DFT results

| compound | symmetry | case | theory | electron complexity factor at 600 K and n = 10²¹ cm⁻³ | thermoelectric power factor (PF) anisotropy ratio, best/worst axis, with electron doping optimized for the best axis (T = 600 K) | N_v*K* at 600 K for a hole density of 10²¹ cm⁻³ | best-to-worst-axis S²σ ratio at 600 K, at the hole concentration that maximizes the best-axis S²σ |
|---|---|---|---|---|---|---|---|
| Cs2NiTe2 | Pbam | temperature: 600, doping: 21 | r2SCAN meta-GGA | 4.1 | 123.6 | 1.2 | 47.3 |